Computed values

With GGA-PBEsol, we obtain for CdMoN2 (P6_3/mmc, hexagonal) a computed band gap Eg of 0.00 eV.
With HSE, we obtain for RaPtBr6 (R-3m, rhombohedral) a volume of 34.0 Å³ per atom.
Calculations on SrMgCu2Ge2 (P-3m1) with PET-OMAD-S (machine-learned potential) (remark: without LO-TO splitting) yield a highest Γ-point phonon frequency of 263 1/cm.
Calculations on MgTa2Sn (P4/mmm, tetragonal) (with the lattice vectors of MgZr2Sn) with HSE12s yield a mean density of states in a window of roughly ±0.2 eV centred on EF of 0.453 states/eV per atom and a mean Fermi speed of 4.619 10⁵ m/s.